When beryllium substituting for gallium in β-gallium oxide (Ga tetrahedral site, q = -1, defect density 1e20 cm⁻³, without phonon–carrier scattering, orientation-averaged) is calculated with HSE06 (partly with r2SCAN force constants) + T-matrix and Boltzmann transport (remark: the same calculation in r2SCAN missed its lab check on dopants that give free carriers; the defect's scattering is probably a little low; the change in the bonds probably reaches beyond the atoms calculated), the κL (300 K, defect IFC perturbation only) is 14.9 W/m-K.
We ran optB88-vdW//rev-vdW-DF2 on MoO2(NH2)Br2_ads → MoO2Br2_ads + NH2_ads on Mo2N(001) (β phase, Mo/N surface termination) (remark: this method puts whole depositions too far uphill) and found that its ΔE of reaction with adsorbates at infinite separation is -0.65 eV.
We ran transition-state theory on optB88-vdW//r2SCAN+rVV10 on the reaction HfCl4 → HfCl3* + Cl* at a full inhibitor layer of ethanol (bound by EtOH + OH* → C2H5O* + H2O; 5.6 per nm²), less one molecule per cell, on Cu2O(100) with bridging OH at an areal density of 5.6/nm², standing in for copper's native oxide (A = 1.43 nm², P = 10 Pa) (remark: not checked against measurements; a higher saddle may lie on the way; a product has no bond to the surface, and might desorb; the product can fall back, so it assumes a further step that takes 1 s; with estimated vibrations) and found that its log10(r_net / s⁻¹) per site at 150 °C, competing reactions neglected is 4.2, its log10(r_net / s⁻¹) per site at 250 °C, competing reactions neglected is 2.7 and its log10(r_net / s⁻¹) per site at 350 °C, competing reactions neglected is 0.3.
When gaseous AlO2⁺ (singlet, rearranged, cation of: aluminium dioxide) is calculated with B2GP-PLYP-D3(BJ)//ωB97X-D3(BJ) (remark: a ground state's spin is unsure), the singlet–triplet electronic energy gap (ET − ES) is 0.03 eV.
When antimony substituting for aluminum in corundum (alumina) (best-case growth conditions for incorporation, μ_Sb = 0 eV and μ_Al = -4.66 eV with the elemental standard states as zero) is calculated with r2SCAN with HSE06 band edges (remark: not checked against measurements), the formation energy E_f of the defect with charge +2 for a Fermi level at the top of the valence band is -4.29 eV, the formation energy E_f of the defect with charge +1 for a Fermi level at the top of the valence band is 0.00 eV, the formation energy E_f of the defect with charge 0 for a Fermi level at the top of the valence band is 4.17 eV, the formation energy E_f of the defect with charge -1 for a Fermi level at the top of the valence band is 11.14 eV, the formation energy E_f of the defect with charge -2 for a Fermi level at the top of the valence band is 18.33 eV and the formation energy E_f of the defect with charge -3 for a Fermi level at the top of the valence band is 26.86 eV.
We ran r2SCAN on r2SCAN+rVV10 geometries on a surface Zr atom (bonded to 3 F and 4 O; 2.7 Å below the surface's top heavy atom; one of 3 alike) of monoclinic ZrO2 (-111) surface after fluorination (18.0 × 10¹⁴ F atoms/cm²) (remark: the surface is metastable, as it has a lower form) and found that its ground-state QTAIM charge of Zr is 2.70 e and its net Bader charge of the core-ionized zirconium atom, core-hole charge included is 2.78 e.
We ran rev-vdW-DF2//r2SCAN+rVV10 on the reaction triazole → C2H2N3* + H* (by N-H scission, on the surface's metal atoms; triazole = 1,2,4-triazole) on clean TiN(100) surface (1.16 nm² surface unit cell) (remark: not checked against measurements) and found that its reaction energy from the separated reactants to the adsorbed products is -1.45 eV.
We ran DD-r2SCAN on a titanium interstitial defect in diamond cubic silicon (space group Fd-3m, cubic) (global-minimum configuration found for each charge state) and found that its principal value of the isotropic elastic dipole tensor, P, for q = +1 and EF = E_VBM (positive = expansive) is 5.5 eV.
We ran ωB97M(2) with measured sublimation enthalpies and rev-vdW-DF2's formation energy of the solid on the reaction TaCp(CO)4(g) + 5/3 [AlH(CH3)2]3(g) → Al3Ta(s) + 2 Al(CH3)3(g) + CpH(g) + 4 CO(g) + 4 CH4(g) (remark: the same calculation in ωB97M-V missed its lab check) and found that its 298 K reaction enthalpy is 1.50 eV.
When an isolated system of one neutral aluminum atom and one neutral bromine atom (lowest-energy electronic solution found, vs. two non-interacting atoms) is calculated with scalar-relativistic PBE0 (remark: not checked against measurements), the interatomic potential energy U(r) at r = 1.8 Å is -1.705 eV and the interatomic potential energy U(r) at r = 2 Å is -3.818 eV.
When the reaction [C4H9O3P]H* + HfCl4 → [C4H9O3P]HfCl3* + HCl at a full inhibitor layer of butylphosphonic acid (bound by BuPO3H2 + OH* → PC4H10O3* + H2O; 4.7 per nm²), less one molecule per cell, on OH-terminated amorphous Ta2O5 (4.7 OH nm⁻²) (A = 1.27 nm², P = 10 Pa) is calculated with transition-state theory on ωB97M-V//r2SCAN+rVV10 (remark: not checked against measurements; from a constrained structure, not a true saddle; one patch of a glass that a learned potential made; the products lie above the transition state; the reference layer relaxed to a lower form; the slab has a lower form; with estimated vibrations), the kB T² d ln k/dT for the reaction from the adsorbed state at 250 °C is 0.71 eV, the log10 of the rate constant from the adsorbed state in s⁻¹ at 250 °C is 6.3 and the log10 of the fraction of impinging molecules that react at 250 °C is 0.0.
We ran r2SCAN+rVV10 on HfCl4 adsorbed on a full inhibitor layer of benzotriazole (bound by benzotriazole + OH* → C6H4N3* + H2O; 2.1 per nm²), less one molecule per cell, on OH-terminated amorphous SiO2 (4.1 OH nm⁻²) (1.45 nm² surface unit cell) (remark: one patch of a glass that a learned potential made; the reference layer relaxed to a lower form; the slab has a lower form) and found that its nearest-neighbour distance from the molecule's Cl to surface H is 2.26 Å, its shortest distance from the molecule's Hf to an inhibitor's N is 2.56 Å, its nearest-neighbour distance from the molecule's Hf to surface O is 2.27 Å, its precursor Hf height above the top non-hydrogen atom of the undisturbed layer is -0.3 Å and its Q_Bader(adsorbate) is -0.07 e.
We ran r2SCAN+rVV10 on a surface O atom (bonded to Hf, and to Hf of the adsorbate; 0.3 Å above the adsorbate-free surface's top heavy atom) beside the adsorbed product of the step O-H* + O-Hf(C5H5)(NMe2)2* → (O)2Hf(C5H5)(NMe2)* + HNMe2 (earlier: HfCp(NMe2)3 binds at O-H and loses NMe2 as HNMe2) on hydroxylated (-111) surface of monoclinic HfO2 with 2.3 terminal and 2.3 bridging OH groups per nm² (areal coverage of 0.76 per square nanometer) (remark: the product may have lower forms) and found that its O–Hf bond length is 2.01 Å and its O–Hf bond length to the adsorbate is 1.93 Å.
When an isolated pair of neutral Ti and Zn atoms (lowest electronic state found, relative to the separate atoms) is calculated with scalar-relativistic CCSD(T) (remark: not checked against measurements), the interatomic potential energy U(r) at r = 1.1 Å is 56.75 eV, the interatomic potential energy U(r) at r = 1.2 Å is 37.54 eV, the interatomic potential energy U(r) at r = 1.3 Å is 25.44 eV, the interatomic potential energy U(r) at r = 1.4 Å is 17.47 eV, the interatomic potential energy U(r) at r = 1.5 Å is 12.17 eV and the interatomic potential energy U(r) at r = 1.6 Å is 8.575 eV.
When an In atom (neighbours O at 2.14, 2.20, 2.23 and 2.39 Å; nearest metal Zn at 3.21 Å; 1.85 Å from the defect) with the most spin in its sphere at an O vacancy (charge +1; the missing O was bonded to 1 In, 1 Ga and 1 Zn; nearest metals In at 1.9 Å, Zn at 2.3 Å, Ga at 2.6 Å, In at 3.0 Å and In at 3.2 Å) in a-In–Ga–Zn–O with cation ratio In:Ga:Zn = 2:3:1 is calculated with LAK on r2SCAN geometries (remark: not checked against measurements; a learned potential made the glass; the isotropic part lacks core polarization; this form is never the stable one in HSE06), the A_iso(¹¹⁵In) is 6915 MHz, the ¹¹⁵In A-tensor principal value (smallest by absolute value) is 6813 MHz, the intermediate-magnitude principal value of the ¹¹⁵In hyperfine tensor is 6814 MHz and the ¹¹⁵In hyperfine coupling tensor principal component (largest in magnitude) is 7119 MHz.
We ran r²SCAN on the coherent (111) twin boundary in gallium arsenide (GaAs) (space group F-43m, cubic) (rotational twin, 3% compressive strain normal to the plane, including the work against the corresponding constant stress, periodic images 35 Å apart) (remark: not checked against measurements; a shift away from the gap comes only from the repetition) and found that its computed bandgap narrowing is 0.043 eV, its valence-band offset relative to the perfect crystal (positive when the edge is higher) is -0.005 eV and its CBM shift relative to the perfect crystal is -0.048 eV.